| Crystal | Case | Functional | S² expectation value at an internuclear distance of 0.25 Å | S² expectation value at an internuclear distance of 0.3 Å | S² expectation value at an internuclear distance of 0.35 Å | S² expectation value at an internuclear distance of 0.4 Å | S² expectation value at an internuclear distance of 0.45 Å | S² expectation value at an internuclear distance of 0.5 Å |
|---|---|---|---|---|---|---|---|---|
| isolated system of one neutral hydrogen atom and one neutral neon atom | lowest-energy spin-unrestricted solution found | scalar-relativistic r²SCAN | 0.75 | 0.75 | 0.75 | 0.75 | 0.75 | 0.75 |